{"formula": "CuRhLa2B2N2", "sg": "P-4m2", "xc": "TM", "calculated band gap [eV]": 0.0}